Simulation summary

formula  system  functional  remark  shortest Hf-O distance from the solute [Å]  shortest Hf-Cu distance from the solute [Å]  Bader charge of the Hf solute [e]  Voronoi volume of the Hf solute [Å³]
Hf at the coincidence interface of Cu(111) with O-terminated α-quartz SiO2(0001)  most stable site, one solute atom per 0.66 nm², matched at 4:1 surface cells, rotated by 0°, SiO2 strained by 2.8% and 2.8%  r²SCAN  an idealized interface, with no sites tried inside the SiO2  1.90  2.52  2.40  12.4